{"formula": "shorted metal-ferroelectric-metal structure of Pca2_1 Hf0.5Zr0.5O2(001) with Ti-terminated TiN(111) as top and bottom electrodes", "case": "8 cation planes thick, ordered alloy, rock-salt TiN strained to fit the film, abrupt single-domain model, polarization counted from cubic fluorite, with 1/2 O removed and 1/2 N added for each outermost cation at its top interface, polarized away from the top interface, planes counted from the interface that the polarization points away from", "xc": "r²SCAN+rVV10", "remark": "not checked against measurements; the film became distorted at an interface", "out-of-plane polar cation–anion displacement δz in cation plane 2 [Å]": 0.24, "out-of-plane polar cation–anion displacement δz in cation plane 3 [Å]": 0.26, "out-of-plane polar cation–anion displacement δz in cation plane 4 [Å]": 0.26, "out-of-plane polar cation–anion displacement δz in cation plane 5 [Å]": 0.25, "out-of-plane polar cation–anion displacement δz in cation plane 6 [Å]": 0.25, "out-of-plane polar cation–anion displacement δz in cation plane 7 [Å]": 0.17}
{"formula": "a shorted capacitor of polar (Pca21) Hf0.5Zr0.5O2 (001) between W(110) electrodes", "case": "8 cation planes thick, ordered alloy, bcc W strained to fit the film, abrupt single-domain model, polarization counted from cubic fluorite, polarized from bottom to top, with one added H atom between cation planes 3 and 4 from the bottom, one per 79 Å², neutral cell, planes counted from the interface that the polarization points away from", "xc": "r²SCAN+rVV10", "remark": "not checked against measurements", "out-of-plane polar cation–anion displacement δz in cation plane 2 [Å]": 0.25, "out-of-plane polar cation–anion displacement δz in cation plane 3 [Å]": 0.28, "out-of-plane polar cation–anion displacement δz in cation plane 4 [Å]": 0.34, "out-of-plane polar cation–anion displacement δz in cation plane 5 [Å]": 0.34, "out-of-plane polar cation–anion displacement δz in cation plane 6 [Å]": 0.34, "out-of-plane polar cation–anion displacement δz in cation plane 7 [Å]": 0.34}